First-principles data

With PBEsol on rescaled r2SCAN geometries, we obtain for cleavage fracture on a (111) plane decorated with Bi_Cu substitutional defects in cubic Cu in No. 225 (6.03 Bi per nm² or 1 per 3 primitive cells of the plane, neutral cell, cut between atomic planes 2.06 Å apart) (remark: the same calculation in r2SCAN missed its lab check; the guests by themselves already part the crystal) a change in relaxed cleavage energy per bismuth atom (energy of segregation from the crystal to the cleaved surface, negative means embrittlement) of -2.24 eV and a relative change in relaxed W_sep vs. the pure crystal of -66.0 %.